Relaxed structures from a DFT study of one impact of a neutral 4 eV Xe atom on bare Pt(111); on a line that passes 0.89 Å from Pt at the top and 1.11 Å from Pt at the top

They can include metastable forms, forms that only their symmetry keeps from distorting, and reference structures, such as a clean host or a free molecule. Many lattices were held, and may come from another functional. Learned potentials proposed many of the starting structures, and made any amorphous part.

A slab (258 Pt atoms), relaxed in r2SCAN with the first 43 atoms held:
258
Lattice="16.8262 6.939 0 -14.4224 11.1024 0 0 0 25.3" pbc="T T F"
Pt 0.801 1.388 2
Pt -1.603 2.776 2
Pt 3.205 2.776 2
Pt -4.006 4.163 2
Pt 0.801 4.163 2
Pt 5.609 4.163 2
Pt -6.41 5.551 2
Pt -1.603 5.551 2
Pt 3.205 5.551 2
Pt 8.012 5.551 2
Pt 12.82 5.551 2
Pt -8.814 6.939 2
Pt -4.006 6.939 2
Pt 0.801 6.939 2
Pt 5.609 6.939 2
Pt 10.416 6.939 2
Pt 15.224 6.939 2
Pt -6.41 8.327 2
Pt -1.603 8.327 2
Pt 3.205 8.327 2
Pt 8.012 8.327 2
Pt 12.82 8.327 2
Pt -8.814 9.715 2
Pt -4.006 9.715 2
Pt 0.801 9.715 2
Pt 5.609 9.715 2
Pt 10.416 9.715 2
Pt -11.218 11.102 2
Pt -6.41 11.102 2
Pt -1.603 11.102 2
Pt 3.205 11.102 2
Pt 8.012 11.102 2
Pt -8.814 12.49 2
Pt -4.006 12.49 2
Pt 0.801 12.49 2
Pt 5.609 12.49 2
Pt -6.41 13.878 2
Pt -1.603 13.878 2
Pt 3.205 13.878 2
Pt -4.006 15.266 2
Pt 0.801 15.266 2
Pt 5.609 15.266 2
Pt 3.205 16.654 2
Pt -0.802 1.386 4.305
Pt -3.205 2.773 4.305
Pt 1.601 2.775 4.307
Pt 6.409 2.774 4.305
Pt -0.801 4.162 4.306
Pt 4.005 4.162 4.306
Pt 8.813 4.161 4.306
Pt -3.207 5.548 4.306
Pt 6.408 5.55 4.305
Pt 11.217 5.549 4.306
Pt 1.601 5.55 4.306
Pt -5.61 6.936 4.306
Pt -0.804 6.937 4.305
Pt 4.005 6.938 4.306
Pt 8.813 6.936 4.305
Pt 13.62 6.937 4.307
Pt -8.013 8.326 4.305
Pt -3.207 8.325 4.305
Pt 1.601 8.326 4.306
Pt 6.409 8.325 4.308
Pt 11.217 8.324 4.306
Pt -10.417 9.713 4.306
Pt -5.61 9.714 4.305
Pt -0.801 9.713 4.306
Pt 4.006 9.713 4.305
Pt 8.813 9.711 4.305
Pt -12.821 11.1 4.305
Pt -8.013 11.102 4.306
Pt -3.205 11.1 4.304
Pt 1.602 11.102 4.305
Pt 6.41 11.1 4.305
Pt 11.217 11.099 4.306
Pt -10.418 12.488 4.305
Pt -5.609 12.489 4.306
Pt -0.801 12.489 4.306
Pt 4.007 12.489 4.306
Pt 8.814 12.487 4.306
Pt -3.204 13.875 4.306
Pt 1.603 13.878 4.305
Pt 6.411 13.876 4.306
Pt -0.802 15.266 4.307
Pt 4.006 15.264 4.306
Pt 1.601 16.653 4.305
Pt 2.402 1.385 6.591
Pt -0.002 2.772 6.592
Pt 4.804 2.773 6.591
Pt -2.407 4.16 6.59
Pt 2.401 4.161 6.59
Pt 7.209 4.16 6.59
Pt -4.811 5.547 6.59
Pt -0.004 5.547 6.592
Pt 4.804 5.549 6.591
Pt 9.615 5.547 6.591
Pt -7.214 6.936 6.59
Pt -2.408 6.935 6.591
Pt 2.4 6.937 6.59
Pt 7.208 6.935 6.59
Pt 12.018 6.935 6.591
Pt -9.617 8.326 6.591
Pt -4.81 8.324 6.588
Pt -0.003 8.323 6.589
Pt 4.805 8.325 6.59
Pt 9.614 8.322 6.591
Pt 14.421 8.324 6.591
Pt -12.02 9.713 6.591
Pt -7.213 9.713 6.59
Pt -2.406 9.712 6.588
Pt 2.402 9.712 6.59
Pt 7.21 9.711 6.59
Pt 12.017 9.71 6.592
Pt -9.617 11.101 6.59
Pt -4.808 11.1 6.589
Pt 0 11.1 6.59
Pt 4.807 11.1 6.592
Pt 9.613 11.098 6.59
Pt -7.212 12.489 6.589
Pt -2.404 12.487 6.592
Pt 2.403 12.488 6.591
Pt 7.21 12.488 6.59
Pt -4.808 13.875 6.591
Pt 0 13.876 6.591
Pt 4.806 13.876 6.59
Pt -2.403 15.262 6.593
Pt 2.402 15.263 6.591
Pt -0.001 16.651 6.592
Pt 2.402 18.038 6.591
Pt 0.8 1.383 8.88
Pt -1.605 2.771 8.879
Pt 3.204 2.772 8.879
Pt -4.009 4.159 8.878
Pt 0.799 4.159 8.88
Pt 5.607 4.159 8.878
Pt -6.413 5.547 8.878
Pt -1.605 5.546 8.88
Pt 3.202 5.547 8.878
Pt 8.012 5.546 8.877
Pt 12.82 5.546 8.88
Pt -8.815 6.935 8.878
Pt -4.01 6.935 8.878
Pt 0.798 6.934 8.878
Pt 5.607 6.935 8.879
Pt 10.416 6.934 8.878
Pt 15.223 6.935 8.881
Pt -6.413 8.324 8.878
Pt -1.605 8.321 8.878
Pt 3.203 8.322 8.877
Pt 8.012 8.321 8.879
Pt 12.818 8.322 8.879
Pt -8.815 9.712 8.879
Pt -4.008 9.709 8.877
Pt 0.8 9.709 8.877
Pt 5.608 9.711 8.879
Pt 10.414 9.71 8.879
Pt -11.218 11.099 8.879
Pt -6.41 11.1 8.878
Pt -1.603 11.096 8.878
Pt 3.204 11.097 8.879
Pt 8.011 11.098 8.877
Pt -8.815 12.486 8.877
Pt -4.005 12.484 8.879
Pt 0.8 12.484 8.877
Pt 5.608 12.486 8.879
Pt -6.41 13.875 8.878
Pt -1.602 13.872 8.882
Pt 3.205 13.873 8.878
Pt -4.006 15.259 8.879
Pt 0.801 15.261 8.879
Pt 5.609 15.262 8.878
Pt 3.204 16.65 8.88
Pt -0.803 1.38 11.166
Pt -3.206 2.768 11.164
Pt 1.602 2.767 11.162
Pt 6.409 2.769 11.163
Pt -0.803 4.155 11.164
Pt 4.005 4.156 11.163
Pt 8.813 4.157 11.162
Pt -3.208 5.544 11.163
Pt 1.6 5.543 11.163
Pt 6.408 5.545 11.163
Pt 11.216 5.543 11.163
Pt -5.611 6.932 11.161
Pt -0.805 6.931 11.164
Pt 4.004 6.932 11.164
Pt 8.812 6.932 11.164
Pt 13.618 6.931 11.163
Pt -8.013 8.32 11.164
Pt -3.206 8.319 11.163
Pt 1.6 8.319 11.162
Pt 6.409 8.321 11.16
Pt 11.215 8.32 11.164
Pt -10.418 9.708 11.164
Pt -5.61 9.708 11.163
Pt -0.803 9.706 11.161
Pt 4.004 9.707 11.164
Pt 8.812 9.707 11.164
Pt -12.822 11.094 11.166
Pt -8.013 11.096 11.163
Pt -3.207 11.094 11.164
Pt 1.6 11.094 11.163
Pt 6.408 11.095 11.164
Pt 11.216 11.096 11.163
Pt -10.417 12.481 11.164
Pt -5.61 12.484 11.161
Pt -0.803 12.481 11.165
Pt 4.005 12.483 11.164
Pt 8.811 12.483 11.162
Pt -3.206 13.869 11.166
Pt 1.601 13.87 11.163
Pt 6.408 13.872 11.162
Pt -0.803 15.258 11.165
Pt 4.005 15.257 11.162
Pt 1.6 16.646 11.166
Pt 2.402 1.378 13.469
Pt 0 2.766 13.469
Pt 4.805 2.766 13.468
Pt -2.407 4.154 13.469
Pt 2.401 4.154 13.469
Pt 7.21 4.154 13.467
Pt -4.81 5.543 13.469
Pt -0.001 5.541 13.469
Pt 4.806 5.542 13.468
Pt 9.613 5.543 13.468
Pt -7.212 6.928 13.468
Pt -2.405 6.93 13.469
Pt 2.402 6.931 13.469
Pt 7.209 6.931 13.468
Pt 12.018 6.929 13.469
Pt -9.617 8.318 13.469
Pt -4.808 8.318 13.467
Pt -0.001 8.319 13.467
Pt 4.806 8.318 13.468
Pt 9.615 8.318 13.47
Pt 14.42 8.318 13.47
Pt -12.02 9.704 13.468
Pt -7.213 9.705 13.468
Pt -2.406 9.707 13.467
Pt 2.4 9.706 13.468
Pt 7.209 9.705 13.468
Pt 12.019 9.707 13.469
Pt -9.616 11.094 13.469
Pt -4.81 11.094 13.467
Pt -0.003 11.094 13.468
Pt 4.804 11.094 13.469
Pt 9.614 11.094 13.467
Pt -7.213 12.481 13.468
Pt -2.406 12.485 13.471
Pt 2.402 12.483 13.469
Pt 7.21 12.481 13.468
Pt -4.811 13.87 13.468
Pt -0.001 13.87 13.47
Pt 4.807 13.87 13.469
Pt -2.406 15.259 13.471
Pt 2.402 15.257 13.469
Pt -0.003 16.645 13.47
Pt 2.401 18.03 13.471
